Simulation summary

compound, symmetry, system, theory, magnetization M [μB per atom]
orthorhombic Co2V2LuB, "Cmm2, No. 35", -, DFT (PBE), 0.0
tetragonal Ca2SbVO6, "I4/m, No. 87", -, DFT (PBE), 0.2
cubic AlCo2Mo, "Fm-3m, No. 225", under uniaxial strain of +3% in the [001] direction, DFT (PBEsol), 0.5
tetragonal CrCuF4, "I41md, No. 109", -, PBE+U, 0.5